Computed values

the gas-phase dissociative electron attachment e⁻ + Ga(O)Me → GaO⁻ + CH3 by CCSD(T)//ωB97X-D3(BJ) (remark: not checked against measurements) => thermochemical threshold energy at 0 K 0.34 eV
dissociation AlH(Me-amd)* → AlH* + Me-amd* on the Al/Co-terminated CoAl(110) surface, Me-amd: N,N'-dimethylacetamidinate by optB88-vdW//rev-vdW-DF2 (remark: the same calculation in rev-vdW-DF2 missed its lab check) => activation barrier from the adsorbed reactant 1.20 eV
wurtzite AlN containing 33.3 at.% lanthanum relative to total cations, (0001) thin film under +2% biaxial strain, one quasirandom Al32La16N48 supercell by r2SCAN+rVV10 (remark: this method missed its lab check) => electromechanical coupling kt² 4.5 %
Σ3 (55-1)/(117)[1-10] asymmetric tilt grain boundary in rock-salt TaC by PBEsol + SOC + Landauer transport (remark: the same calculation in r2SCAN missed its lab check on pure metals' clean boundaries; a lower structure may exist) => specific resistance 1.71 fΩ m², mean electron reflection probability (incident from the (55-1) grain) 65.5 %, mean electron reflection probability (incident from the (117) grain) 62.0 %, Landauer conductance per area 0.3735 ×10¹⁵ S/m²
Cu in Fm-3m, Cl migration by the interstitial mechanism, under 1 bar each of HCl and H2, as if the solution stayed dilute and no compound formed by RPBE + harmonic transition-state theory on rescaled r2SCAN geometries and vibrations (remark: not checked against measurements; the small cell strains the interstitial, raising its energy; the small cell strains the saddle, raising its energy) => log10 of the permeability in atoms/(m s) (100 °C) -51.2, log10 of the permeability in atoms/(m s) (400 °C) -20.7, log10 of the permeability in atoms/(m s) (800 °C) -6.4
gas-phase dissociative electron attachment e⁻ + PtMe3(OH) → PtMe3⁻ + OH by CCSD(T)//ωB97X-D3(BJ) (remark: not checked against measurements) => thermochemical threshold energy at 0 K 1.09 eV
amorphous Ga-Zn oxide (Ga:Zn = 1:5), O atom (bonded to 1 Ga and 3 Zn; 3.89 Å from the defect) at interstitial H (charge -1; as a hydroxyl; nearest metals Zn at 2.2 Å, Ga at 2.3 Å, Zn at 2.5 Å, Zn at 2.6 Å and Zn at 2.7 Å) by HSE06 on r2SCAN geometries (remark: such values missed their lab check; a learned potential made the glass; metals trap two of the electrons, and in HSE06 such forms are almost never as stable as charge +1; includes a lasting rearrangement of the glass) => quadrupole coupling C_Q of ¹⁷O 3.91 MHz
pristine Co(0001), MoO2Cl2 adsorbed on a full inhibitor layer of butanethiol (bound by BuSH → C4H9S* + ½ H2; 6.1 per nm²), less one molecule per cell,, in-plane cell area 1.47 nm², pressure of the gas 10 Pa by transition-state theory on rev-vdW-DF2//r2SCAN+rVV10 (remark: not checked against measurements; with estimated vibrations) => log10 of the equilibrium fractional coverage by the intact molecule, ignoring reactions (400 °C) -1.2